DFT results

Task: estimate the r2SCAN result for Hg solute atom at an Zn lattice site near the I1 SF on (0001) of zinc oxide (ZnO) (space group No. 186) (charge 0) (remark: not checked against measurements).
Answer: segregation energy at the site closest to the fault plane (negative = bound) -0.037 eV and change in fault energy per 1% of sites, estimated for a dilute random solid solution -0.3 mJ/m²

Q: What does rev-vdW-DF2 give for C2H2(ads) → CHC(ads) + H(ads) on the Mo(111) surface?
A: The stretched C-H bond length in the TS geometry (bond breaking) is 1.56 angstrom, the ν_imag of the transition state (magnitude, slab frozen) is 989 cm-1, the Q_ads^TS (Bader, net) is -1.66 e and the zero-point energy correction to the forward activation energy is -0.12 eV.